Zirconium-site niobium in ZrTaN3 in No. 62 was studied in a hydrogen-like model (on r2SCAN's band mass) (remark: a hydrogen-like estimate), where its EC − ED equals 0.03 eV and its trap depth of the deepest defect level, relative to the nearest band edge equals 0.03 eV.
W2Al in No. 164 was studied in r2SCAN, where its volume equals 15 A^3/atom.
Within r2SCAN+rVV10, AgCd2InS4 in No. 121 is found to have a volume of 25 A^3/atom.
Within r2SCAN+rVV10, LiGdCuTe4 in P4/nmm is found to have a bulk modulus of 37 GPa.